Calculated properties

Compound & System & Method & Remark & Quadrupole coupling C_Q of ¹⁷O [MHz] \\
\hline
amorphous InGaZnO₄ with a low mass density of 5.53 g cm⁻³ & O atom (bonded to 1 In, 1 Ga and 1 Zn at 1.82 to 2.16 Å), melt-quench model no. 7, without defects & LAK on r²SCAN geometries & such values missed their lab check; a learned potential made the glass & 4.98 \\
amorphous In-Ga-Zn-O (In:Ga:Zn = 2:1:1) & O atom (bonded to 1 In, 1 Ga and 1 Zn; to 1 In, 1 Ga and 2 Zn without the defect; 2.57 Å from the defect) at an O vacancy holding one H (charge -1; as H on metal; the missing O was bonded to 2 In and 2 Zn; nearest metals Zn at 1.5 Å, In at 2.1 Å, In at 2.2 Å, Zn at 2.4 Å and In at 3.4 Å) & HSE06 on r²SCAN geometries & such values missed their lab check; a learned potential made the glass; it may ionize in a larger cell; metals trap two of the electrons, and in HSE06 such forms are almost never as stable as charge +1 & 5.93 \\